Simulation summary

crystal	symmetry	functional	lowest Γ-point phonon frequency excluding acoustic modes (imaginary reported as negative) [cm⁻¹]
YNi4Cu	F-43m, no. 216	SevenNet-0 (machine-learned potential)	91.78